Computed values

compound, space group, case, observed, functional, remark, result
hexagonal diamond silicon, P63/mmc, -, "Si (Fd-3m): smallest direct gap = 3.4 eV (298 K, at Γ)", CAM-B3LYP, -, calculated Eg (direct) 4.512 eV
ZnAl2TiO6, R3, -, -, GGA-PBEsol, -, volume per atom 9.3 Å^3/atom
Ca2RhPt3, R-3m, +4.5% shear strain between [1-100] and [0001], -, PET-OMat-S (machine-learned potential), without LO-TO splitting, ω_max(Γ) 234 cm⁻¹
ZnBiP, I212121, -, -, MACE-MPA-0 (machine-learned potential), -, volume per atom 24.9 Å^3/atom